With rev-vdW-DF2, we obtain for SPF3 in Pnma a volume per atom of 19.2 Å³ per atom.